Calculated properties

WC gives L12 titanium trialuminide in Pm-3m, #221 a DOS within ~0.2 eV of E<sub>F</sub> of 0.593 states/eV per atom and a ⟨v<sub>F</sub>⟩ of 5.184 10⁵ m/s.

r2SCAN predicts that Ga3AlP2Sb2 in Pmm2 has an enthalpy of formation of -0.3 eV per atom.

PBEsol predicts that IrIn<sub>2</sub> in I4/mcm, #140 has a c-axis resistivity scaling figure of merit (ρ<sub>0λ</sub>) of 12.97 10⁻¹⁶ Ω m², a VRH Poisson's ratio of 0.326, a speed of sound (longitudinal, polycrystalline) of 3.852 km s⁻¹, a S-wave velocity of the polycrystalline material of 1.959 km s⁻¹ and a Debye temperature Θ<sub>D</sub> from the average sound velocity of 242.2 K.

r2SCAN gives K<sub>2</sub>Li<sub>2</sub>SeTe in P4mm, #99 an enthalpy of formation of -1.3 eV per atom.